{"formula": "In-Ga-Zn oxide (amorphous, 10:1:1 metal atomic ratio)", "case": "In atom (bonded to 6 O at 2.11 to 2.23 Å), defect-free, melt-quenched sample 3", "xc": "r2SCAN with semicore states", "remark": "such values missed their lab check, which had only other elements; a learned potential made the glass", "¹¹⁵In quadrupolar coupling constant C_Q [MHz]": 164}
{"formula": "indium phosphide", "sg": "F-43m", "case": "under (001)[110] shear, all other stress components relaxed", "xc": "DFT-r2SCAN", "interatomic distance of the most elongated In-P neighbor pair at 0% applied shear strain [Å]": 2.558, "interatomic distance of the most elongated In-P neighbor pair at 1.4% applied shear strain [Å]": 2.563, "interatomic distance of the most elongated In-P neighbor pair at 3.5% applied shear strain [Å]": 2.572, "interatomic distance of the most elongated In-P neighbor pair at 7% applied shear strain [Å]": 2.589, "interatomic distance of the most elongated In-P neighbor pair at 10.5% applied shear strain [Å]": 2.607, "interatomic distance of the most elongated In-P neighbor pair at 14% applied shear strain [Å]": 2.627}
{"formula": "In-Ga-O in the amorphous phase (In:Ga at. ratio 1:1)", "case": "O atom (bonded to 1 In and 2 Ga at 1.81 to 2.32 Å), defect-free, melt-quenched sample 2", "xc": "r2SCAN with semicore states", "remark": "such values missed their lab check; a learned potential made the glass", "¹⁷O quadrupolar coupling constant C_Q [MHz]": -3.86}
{"formula": "amorphous Si3N4 with 4.3×10¹⁴ cm⁻² NH2 and 4.3×10¹⁴ cm⁻² NH", "case": "reaction N-H* + HfCl4 → N-HfCl3* + HCl at a full inhibitor layer of methanesulfonic acid (bound by MeSO3H + NH2* → CH3SO3* + NH3; 3.4 per nm²), cell footprint 1.16 nm²", "xc": "rev-vdW-DF2//r2SCAN+rVV10", "remark": "not checked against measurements; its edge-sharing tetrahedra may be unusually reactive; one patch of a glass that a learned potential made; the slab has a lower form", "saddle-point energy relative to the isolated reactants [eV]": 1.24, "energy barrier with respect to the adsorbed state [eV]": 2.34, "transition-state energy difference between the inhibited and uninhibited surfaces (inhibited − uninhibited, each at its best site) [eV]": 2.31, "E(adsorbed products) − E(separated reactants) [eV]": -0.02, "ΔE, separated reactants → separated products [eV]": 0.25}
{"formula": "amorphous Ta2O5 with 4.7×10¹⁴ OH/cm²", "case": "reaction MoO2Br2 → MoO2Br* + Br*, 1.27 nm² slab cell, gas phase at 10 Pa", "xc": "transition-state theory on rev-vdW-DF2//r2SCAN+rVV10", "remark": "this method missed its lab check on sticking probabilities; a higher saddle may lie on the way; includes a surface proton's move; one patch of a glass that a learned potential made; other bonds change too; the saddle may be that of another motion; the slab has a lower form; with estimated vibrations", "lg(k/s⁻¹) for the reaction starting from the adsorbed state, 250 °C": 11.6}
{"formula": "Zn(Me-amd)(C2H5) adsorbed on Ir(111)", "case": "Me-amd: N,N'-dimethylacetamidinate", "xc": "r2SCAN+rVV10//rev-vdW-DF2", "remark": "the same calculation in rev-vdW-DF2 missed its lab check", "adsorption energy E_ads (negative = bound) [eV]": -3.61, "formation energy taking Zn(s), CH4(g), NH3(g) and H2(g) as the reference states [eV]": 3.90}
{"formula": "IGZO", "sg": "P2/m", "case": "F–F complex (F_{i}–F_{O}), Ga/Zn order: rows, net charge: +1, spin: 1/2, site: O, neighbors: 2 Ga + 2 Zn (avg. 1.99 Å), symmetry: ~C1", "xc": "DFT-HSE06", "integrated spin density summed over all F sites [electrons]": 0.02, "integrated spin density summed over all Ga sites [electrons]": -0.01, "integrated spin density summed over all In sites [electrons]": 0.00, "integrated spin density summed over all O sites [electrons]": 0.99, "integrated spin density summed over all Zn sites [electrons]": 0.01}
{"formula": "gas-phase abstraction TaH3Cp2 + H → TaH2Cp2 + H2", "xc": "PW6B95-D3(BJ)//ωB97X-D3(BJ)", "remark": "the same calculation in ωB97M-V missed its lab check on activation energies; strong spin-orbit coupling is left out", "H(TS) − H(separated reactants) at 298 K on the doublet (S = 1/2) surface [kJ/mol]": -5.9}
{"formula": "In,Ta-codoped polar orthorhombic HfO2 (Pca2₁) with 12.5% In and 12.5% Ta on the cation sites", "case": "no applied stress, one SQS realization with cell contents Hf24In4Ta4O64", "xc": "r2SCAN+rVV10", "mean Born charge of indium [e]": 3.66, "mean Born charge of hafnium [e]": 5.23, "mean Born charge of tantalum [e]": 6.20, "mean Born charge of oxygen [e]": -2.58}
{"formula": "diamond cubic Si", "sg": "Fd-3m", "case": "interstitial As, in its lowest form at each charge", "xc": "DFT-r2SCAN", "lowest eigenvalue of the elastic dipole tensor in charge state 0 (positive for lattice expansion) [eV]": 3.6, "intermediate principal elastic dipole component, charge 0 (sign convention: positive = expansive) [eV]": 8.0, "largest principal value of the elastic dipole tensor in charge state 0 (positive for lattice expansion) [eV]": 24.0}
{"formula": "titanium interstitial embedded in the layer of an unsupported 2H-MoTe2 monolayer", "xc": "r2SCAN+rVV10", "favoured charge state q for EF in the middle of the gap [e]": 0.00}
{"formula": "V_O point defect at the 180° DW on (010) in o-HfO2 (Pca2_1)", "case": "no sign change of the tetragonal X2⁻ mode, polar layers in register, net charge +2, defect at fractional position (0.25, 0.25, 0.25) of the nonpolar parent, O site with CN = 4, wall area 53 Å² per defect", "xc": "LDA on r2SCAN+rVV10 geometries", "remark": "not checked against measurements; the wall slides freely from some places; uncorrected for its images' field, which can attract the wall", "Eb to the domain wall (positive if attractive) [eV]": 0.858}
{"formula": "HN(CH3)2 on clean Pd(111)", "case": "coverage 0.95 × 10¹⁴ cm⁻², molecular state", "xc": "r2SCAN+rVV10", "deformation energy of the surface [eV]": 0.03, "deformation energy of the adsorbate [eV]": 0.03, "adsorbate-surface interaction energy E_int at the adsorbed geometry [eV]": -1.52, "dispersion component of the adsorption energy from the nonlocal correlation functional [eV]": -0.38}
{"formula": "ligand-transfer intermediate in the gas-phase reaction MoCl5 + BH3 → MoHCl4 + BH2Cl", "case": "doublet, with both the old and the new bonds", "xc": "ωB97M-V//ωB97X-D3(BJ)", "remark": "not checked against measurements", "H(298 K) − ΣH(free reactants, 298 K) [kJ/mol]": -83.9}
{"formula": "tetragonal (P42/nmc) Hf0.5Zr0.5O2", "case": "clamped to the polar phase's (101) plane at -1% biaxial strain, in its own lowest orientation, one quasi-random Hf16Zr16O64 cell", "xc": "HSE06 on r2SCAN+rVV10 geometries", "remark": "not checked against measurements", "calculated bandgap energy [eV]": 5.97}
{"formula": "Ga-Zn-O in the amorphous phase (Ga:Zn at. ratio 5:1)", "case": "Ga atom (bonded to 3 O and 1 H; to 4 O without the defect; 1.84 Å from the defect) at an O vacancy holding two H (charge +2; as one H on metal and a hydroxyl; the missing O was bonded to 3 Ga; nearest metals Ga at 1.8 Å, Ga at 1.9 Å, Ga at 2.2 Å, Ga at 3.4 Å and Ga at 3.7 Å)", "xc": "DFT-r2SCAN", "remark": "not checked against measurements; a learned potential made the glass; without the cell's charged background, about 0.2 eV higher per unit of positive charge; with the core hole its sign may differ", "initial-state Ga 1s core-level shift (CLS) from the mean Ga binding energy in the defect-free film [eV]": 0.95, "initial-state Ga 1s core-level binding energy shift relative to the same atom in the defect-free structure [eV]": 0.78}
{"formula": "In-Ga-Zn oxide (amorphous, 1:2:1 metal atomic ratio)", "case": "O atom (neighbours In at 2.07 Å (which has 5 O), In at 2.09 Å (5 O), In at 2.24 Å (5 O); 3.09 Å from the defect) at an O vacancy holding two H (charge +1; as H2; the missing O was bonded to 2 In, 1 Ga and 1 Zn; nearest metals Zn at 2.3 Å, In at 2.3 Å, In at 2.5 Å, Ga at 2.5 Å and In at 3.3 Å)", "xc": "HSE06 on r2SCAN geometries", "remark": "not checked against measurements; a learned potential made the glass; this form is never the stable one in HSE06", "¹⁷O isotropic hyperfine coupling constant [MHz]": -19.3, "¹⁷O hyperfine tensor eigenvalue closest to zero [MHz]": -11.3, "intermediate-magnitude principal value of the ¹⁷O hyperfine tensor [MHz]": -11.6, "largest-magnitude principal value of the ¹⁷O hyperfine tensor [MHz]": -35.1}
{"formula": "the reaction CH3CH(CH3)NC(CH3)O* + O* → CH3C(CH3)NC(CH3)O* + OH* on Cu(111)", "xc": "RPBE//rev-vdW-DF2", "remark": "not checked against measurements", "ΔE of reaction with adsorbates at infinite separation [eV]": 0.55}
{"formula": "ionizing collision of an electron with a free HNO3 molecule producing NO3 + H⁺ + 2e", "case": "parent molecule: nitric acid", "xc": "CCSD(T)//ωB97X-D3(BJ)", "thermochemical reaction threshold ΔE(0 K) [eV]": 18.01}
{"formula": "elementary step TiH(NH)F* → Ti(NH)F* + H* at the N/Ti-terminated (100) surface of TiN", "xc": "rev-vdW-DF2", "titanium-hydrogen distance in the activated complex (bond being broken) [Å]": 3.51, "modulus of the imaginary harmonic frequency of the transition structure on a rigid slab [1/cm]": 251, "Q_ads^TS (Bader, net) [e]": -0.79, "zero-point energy contribution to the forward activation barrier [eV]": -0.08}
{"formula": "In-Ga-Zn oxide (amorphous, 1:1:2 metal atomic ratio)", "case": "O atom (bonded to 3 Ga; 3.79 Å from the defect) at interstitial H (charge -1; as a hydroxyl; nearest metals Ga at 2.4 Å, In at 2.7 Å, In at 2.8 Å, Zn at 3.0 Å and In at 3.0 Å)", "xc": "HSE06 on r2SCAN geometries", "remark": "such values missed their lab check; a learned potential made the glass; it may ionize in a larger cell; metals trap two of the electrons, and in HSE06 such forms are almost never as stable as charge +1; includes a lasting rearrangement of the glass", "¹⁷O quadrupolar coupling constant C_Q [MHz]": 5.91}
{"formula": "gas-phase reaction TiMe4 + H2O → TiMe3(OH) + CH4", "xc": "transition-state theory on ωB97M-V//PBE0-D3(BJ)", "remark": "not checked against measurements; the barrier from the reactants' complex may be much higher", "log10 of the pseudo-first-order rate coefficient (s⁻¹) at 200 °C under 100 Pa of the co-reactant": 0.7, "log10 of the pseudo-first-order rate coefficient (s⁻¹) at 300 °C under 100 Pa of the co-reactant": 1.1, "log10 of the pseudo-first-order rate coefficient (s⁻¹) at 400 °C under 100 Pa of the co-reactant": 1.4}
{"formula": "MoO(NH3)* → MoO* + NH3* on the Mo/N-terminated β-Mo2N(001) surface", "xc": "optB88-vdW//rev-vdW-DF2", "remark": "this method puts whole depositions too far uphill; the program warned about an electronic state", "ΔE of reaction with adsorbates at infinite separation [eV]": 0.19}
{"formula": "Nb(110) with 3.3 Br/nm² on the terrace", "case": "etch step *NbBr3 + *Br → NbBr4(g) (the Nb is an adatom, and takes Br from the terrace), simulation cell with a 1.23 nm² cross-section parallel to the surface", "xc": "r2SCAN+rVV10", "remark": "other bonds change too", "Bader charge of the reacting Br atom at the transition state [e]": -0.67}